Calculated properties

When an O atom (neighbours Ga at 1.88 Å (which has 5 O), Ga at 1.88 Å (5 O), Ga at 1.97 Å (5 O)) in a-In-Ga-O (cation ratio In:Ga = 1:5) (melt-quench model no. 4, without defects, 1 eV smearing, energy calibration from the experimental ZnO peak position) is calculated with r2SCAN with a full core hole (remark: such values missed their lab check; a learned potential made the glass), the O K-edge absorption onset at a cross section of 0.25 Mb is 532.58 eV, the center of gravity of the O K-edge absorption from 528 to 548 eV is 539.01 eV, the X-ray absorption peak energy E<sub>p</sub> (O K edge, 1st of 2 peaks) is 535.0 eV and the O K-edge XAS peak position (peak 2 of 2) is 539.9 eV.